r2SCAN run on Ge3Si [P-6m2], +2% uniaxial strain along [0001] finished: V/N = 22.4 Å^3/atom